Computed values

According to PBEsol+DMFT, a Ga dopant on a Pt site in cubic CoPt3 in Pm-3m, no. 221 (16.7% Ga-doped) has a largest lasting moment of a d shell in the paramagnet of 1.542 μB and a largest instantaneous moment of a d shell of 1.860 μB.